{"formula": "In2AlP2As", "sg": "P3m1", "case": "selenium atom occupying a phosphorus lattice site (SeP) (next to 3 Al and 1 In), 1 in 8", "xc": "PBE+D3(BJ)", "remark": "doubtful: it includes the strain energy of another functional's geometry", "substitutional energy [eV]": 0.3}
{"formula": "PtSTe", "sg": "P-3m1", "case": "Bi substituting for Te, 1 in 8", "xc": "r2SCAN+D3(BJ)-ATM", "substitutional energy [eV]": 0.2}
{"formula": "InGa3Al2N6", "sg": "P-4m2", "case": "cadmium atom occupying an indium lattice site (CdIn), 1 in 4", "xc": "PET-OMat-S (machine-learned potential)", "substitutional energy [eV]": 1.5}
{"formula": "CuPt-ordered GaAlAs2", "sg": "R3m", "case": "Ge substituting for Ga, 1 in 7", "xc": "PBE", "remark": "doubtful: it includes the strain energy of another functional's geometry", "substitutional energy [eV]": 1.3}
{"formula": "ordered Sn0.125Si0.875", "sg": "P-43m", "case": "indium atom occupying a silicon lattice site (InSi) (next to 4 Si), 1 in 28", "xc": "WC", "remark": "doubtful: it includes the strain energy of another functional's geometry", "substitutional energy [eV]": 0.8}
{"formula": "Ge2SiN4", "sg": "Cc", "case": "gallium atom occupying a germanium lattice site (GaGe) (site 1 of 2), 1 in 8", "xc": "PET-OMat-S (machine-learned potential)", "substitutional energy [eV]": 0.4}
{"formula": "BiSbSeTe2", "case": "magnesium atom occupying a bismuth lattice site (MgBi) in a sheet, 1 in 4", "xc": "PBE", "remark": "doubtful", "substitutional energy [eV]": -0.6}
{"formula": "ordered TaAs0.5P0.5", "sg": "Imm2", "case": "silicon atom occupying a phosphorus lattice site (SiP), 1 in 9", "xc": "r2SCAN", "remark": "doubtful: it includes the strain energy of another functional's geometry", "substitutional energy [eV]": 1.5}
{"formula": "WSiGe", "sg": "Pmmn", "case": "rhenium atom occupying a tungsten lattice site (ReW) (next to 6 Ge and 4 Si), 1 in 8", "xc": "r2SCAN", "substitutional energy [eV]": 0.1}
{"formula": "alpha′-Ag3In", "sg": "Pm-3m", "case": "magnesium atom occupying a silver lattice site (MgAg), 1 in 24", "xc": "PET-OMAD-S (machine-learned potential)", "substitutional energy [eV]": -0.4}
{"formula": "gamma-Ge3N4", "sg": "Fd-3m", "case": "Sb substituting for Ge (4-fold site), 1 in 12", "xc": "PBE", "remark": "doubtful", "substitutional energy [eV]": 2.6}
{"formula": "AlCu", "sg": "P-1", "case": "germanium atom occupying an aluminum lattice site (GeAl) (next to 5 Al and 6 Cu), 1 in 15", "xc": "PET-MAD-S 1.6 (machine-learned potential)", "substitutional energy [eV]": 0.7}
{"formula": "Ba2ZrNbO6", "sg": "P4/mmm", "case": "fluorine atom occupying an oxygen lattice site (FO) (next to 2 Nb), 1 in 24", "xc": "PBE", "substitutional energy [eV]": 0.6}
{"formula": "GeSi3", "sg": "P3m1", "case": "As substituting for Si (site 5 of 9), 1 in 27", "xc": "r2SCAN", "substitutional energy [eV]": 0.6}
{"formula": "Au2In3Sn", "sg": "R3m", "case": "arsenic atom occupying a tin lattice site (AsSn), 1 in 4", "xc": "PBE", "remark": "doubtful: it includes the strain energy of another functional's geometry", "substitutional energy [eV]": 0.6}
{"formula": "ordered Na0.5Li0.5Ta0.5Nb0.5O3", "sg": "R3", "case": "lead atom occupying a sodium lattice site (PbNa), 1 in 4", "xc": "r2SCAN+SOC", "remark": "doubtful", "substitutional energy [eV]": 3.9}